First-principles data

Task: estimate the PBEsol result for interstitial Ca in theta-Al2O3 [C2/m] (in the lowest form on its migration path) (remark: not checked against measurements).
Answer: ΔV_rel (q = +2, E_F = E_V) 17.9 Å³ and relaxation volume at charge +2, Fermi level at the bottom of the conduction band 32.2 Å³

Q: What does HSE06 on r2SCAN geometries give for Si-substituted GaP (F-43m, 3.12% Si occupancy on the P site, 7.7×10²⁰ cm⁻³) (neutral dopants arranged periodically, fixed undoped r2SCAN cell, without spin-orbit interaction) (remark: this method missed its lab check)?
A: The computed E_g(doped) − E_g(undoped), taken between host-like band edges is -0.152 eV.

Q: What does rev-vdW-DF2 give for O loss from cyclo[C(O)CHCH2CHCHCHCHCH]* to the surface, giving cyclo[CCHCH2CHCHCHCHCH]* + O*, on Rh(100)?
A: The r(O···C) of the scissile bond in the transition structure is 2.31 Å, the abs(ν_imag) at the TS, rigid slab is 224 cm-1, the total net Bader charge of the adsorbed species in the TS geometry is -0.84 e and the ZPE correction to E_a,fwd is -0.11 eV.

Q: What does PBEsol + defect scattering theory give for the defect formed when C substituted on the Ca site rearranges in CaAl2 [Fd-3m, no. 227] (remark: not checked against measurements; a host atom left its site as it relaxed)?
A: The specific residual resistivity (dilute limit) is 30.5 μΩ cm per at.%.